Computed values

| Crystal | Space group | System | Theory | Remark | Result |
|---|---|---|---|---|---|
| amorphous In-Ga-Zn-O (In:Ga:Zn = 1:4:1) | - | Ga atom (neighbours O at 1.83, 1.83, 1.85 and 1.89 Å; nearest metal Zn at 2.96 Å), defect-free, quenched sample 4 | r²SCAN ΔSCF | not checked against measurements; a learned potential made the glass | Ga 2p core-level binding energy shift relative to the Ga average in the defect-free film -0.35 eV |
| amorphous In-Ga-Zn-O (In:Ga:Zn = 1:2:1) | - | Ga atom (neighbours O at 1.80, 1.84 and 1.92 Å; H at 1.59 Å; nearest metal Ga at 2.79 Å; 1.59 Å from the defect) at an O vacancy holding one H (charge -1; as H on metal; the missing O was bonded to 1 In and 2 Ga; nearest metals Ga at 1.9 Å, In at 2.0 Å, Ga at 2.5 Å, Zn at 2.7 Å and In at 3.1 Å) | LAK ΔSCF on r²SCAN geometries | not checked against measurements; a learned potential made the glass; metals trap two of the electrons, and in HSE06 such forms are almost never as stable as charge +1; includes a lasting rearrangement of the glass; without the cell's charged background, about 0.2 eV higher per unit of positive charge | Ga 2p core-level binding energy shift relative to the Ga average in the defect-free film 0.14 eV |
| GaN with SiO2 films on its polar faces | - | Ga atom (bonded to 3 N at 1.86 Å; 2.4 Å from the defect's centre; 3.2 Å into the GaN from the interface at the Ga face (0001) of GaN) at an N vacancy (charge +3; 3.9 Å into the GaN from the interface at the Ga face (0001) of GaN) in a stack | r²SCAN ΔSCF on HSE06 geometries | atoms' shifts narrowly missed their lab check; one small model of the interface; an unsure alignment; a final state kept from drawing electrons into an empty level | ΔBE(Ga 2p) vs. the interior average of defect-free GaN 1.81 eV |
| a-InGaO (In:Ga = 1:2) | - | Ga atom (with a share of the trapped electrons; neighbours O at 1.86, 1.93 and 2.12 Å; nearest metal In at 2.74 Å; 1.73 Å from the defect) at an O vacancy holding one H (charge -1; as H on metal; the missing O was bonded to 1 In and 2 Ga; nearest metals Ga at 1.7 Å, Ga at 1.9 Å, In at 2.2 Å, In at 3.2 Å and Ga at 3.5 Å) | r²SCAN ΔSCF | not checked against measurements; a learned potential made the glass; the structure isn't a minimum in HSE06; metals trap two of the electrons, and in HSE06 such forms are almost never as stable as charge +1; without the cell's charged background, about 0.2 eV higher per unit of positive charge | Ga 2p core-level binding energy shift relative to the Ga average in the defect-free film -0.27 eV |
| Si3N4 on the polar faces of Al0.25Ga0.75N | - | Ga atom (bonded to 3 N at 1.99 to 2.03 Å and 1 Si at 2.53 Å; 0.0 Å from the defect's centre; 0.5 Å into the Al0.25Ga0.75N from the interface at the metal face (0001) of Al0.25Ga0.75N) at a Ga dangling bond (backed by three N) (charge -1; 0.5 Å into the Al0.25Ga0.75N from the interface at the metal face (0001) of Al0.25Ga0.75N) in a stack | HSE06 ΔSCF | atoms' shifts narrowly missed their lab check; one small model of the interface; the defect has rebonded away from its first site | Ga 2p core-level shift relative to the same atom in the defect-free structure -0.40 eV |
| amorphous In-Ga-Zn-O (In:Ga:Zn = 2:3:1) | - | Ga atom (neighbours O at 1.83, 1.84 and 1.95 Å; H at 1.52 Å; nearest metal In at 3.11 Å; 1.52 Å from the defect) at an O vacancy holding two H (charge 0; as two H on metals; the missing O was bonded to 2 In and 2 Ga; nearest metals Ga at 2.2 Å, In at 2.3 Å, In at 2.4 Å, Ga at 2.5 Å and In at 3.4 Å) | LAK ΔSCF on r²SCAN geometries | not checked against measurements; a learned potential made the glass | Ga 2p core-level binding energy shift relative to the Ga average in the defect-free film -0.08 eV |
| low-density amorphous InGaZnO4 (5.53 g/cm³) | - | Ga atom (neighbours O at 1.83, 1.90 and 1.95 Å; H at 1.54 Å; nearest metal Ga at 2.71 Å; 1.54 Å from the defect) at interstitial H (charge -1; as H on metal; nearest metals Ga at 1.5 Å, Ga at 2.7 Å, Ga at 2.8 Å, Ga at 3.2 Å and Zn at 3.3 Å) | r²SCAN ΔSCF | not checked against measurements; a learned potential made the glass; usually not the lowest form at this charge; includes a lasting rearrangement of the glass; without the cell's charged background, about 0.2 eV higher per unit of positive charge | Ga 2p core-level binding energy shift relative to the Ga average in the defect-free film 0.12 eV |
| amorphous Al2O3 on amorphous InGaZnO4 | - | Ga atom (bonded to 6 O at 1.88 to 2.11 Å; bonded to the added O; 5.4 Å into the amorphous InGaZnO4 from the interface) at interstitial O (charge -2; 6.4 Å into the amorphous InGaZnO4 from the interface) in a stack | HSE06 ΔSCF | atoms' shifts narrowly missed their lab check; one small model of the interface; includes a wider rearrangement of the stack | Ga 2p core-level shift relative to the same atom in the defect-free structure -0.81 eV |
| a-GaZnO (Ga:Zn = 1:1) | - | Ga atom (with a share of the trapped electrons; neighbours O at 1.87, 1.93 and 1.95 Å; nearest metal Ga at 2.49 Å; 1.63 Å from the defect) at an O vacancy (charge 0; the missing O was bonded to 2 Ga and 2 Zn; nearest metals Ga at 1.2 Å, Ga at 1.6 Å, Zn at 2.4 Å, Zn at 2.4 Å and Zn at 3.4 Å) | HSE06 ΔSCF on r²SCAN geometries | not checked against measurements; a learned potential made the glass | Ga 2p core-level binding energy shift relative to the Ga average in the defect-free film -0.25 eV |
| Al2O3-covered GaN(0001) | - | Ga atom (bonded to 2 O at 1.87 to 2.07 Å and 2 N at 1.96 to 1.97 Å; 2.6 Å from the defect's centre; 0.5 Å into the GaN from the interface at the Ga face (0001) of GaN) at an N vacancy with added 2 F (charge +1; 1.1 Å into the GaN from the interface at the Ga face (0001) of GaN) in a stack | HSE06 ΔSCF | atoms' shifts narrowly missed their lab check; one small model of the interface; the glass has partly ordered; includes a wider rearrangement of the stack | Ga 2p core-level shift relative to the same atom in the defect-free structure 0.78 eV |
| MgO | Fm-3m | Ga on Mg's site next to Ga on Mg's site, charge 0, atom: Ga with 6 O at 2.23 to 2.39 Å, part of the defect | r²SCAN ΔSCF | such values missed their lab check, which had only other elements | Ga 2p core-level binding energy shift relative to substitutional Ga on the Mg site in charge state +1 -2.35 eV; initial-state contribution to the Ga 2p core-level shift relative to substitutional Ga on the Mg site in charge state +1 -1.79 eV; final-state contribution to the Ga 2p core-level shift relative to Ga on the Mg site in charge state +1 -0.56 eV |
| amorphous Ga-Zn oxide (Ga:Zn = 5:1) | - | Ga atom (neighbours O at 1.83, 1.83, 1.84 and 1.85 Å; nearest metal Ga at 2.79 Å; 3.03 Å from the defect) at interstitial H (charge +1; as a hydroxyl; nearest metals Ga at 2.4 Å, Ga at 2.5 Å, Ga at 2.9 Å, Ga at 3.0 Å and Ga at 3.0 Å) | LAK ΔSCF on r²SCAN geometries | not checked against measurements; a learned potential made the glass; without the cell's charged background, about 0.2 eV higher per unit of positive charge | Ga 2p core-level binding energy shift relative to the Ga average in the defect-free film 0.18 eV |